In₂O₃ with an amorphous structure, O atom (bonded to 3 In at 2.05 to 2.15 Å) (the lower in coupling of 2 such), defect-free, quenched sample 7
functional: LAK on r2SCAN geometries
remark: such values missed their lab check; a learned potential made the glass
¹⁷O quadrupole coupling constant (C_Q): 4.47 MHz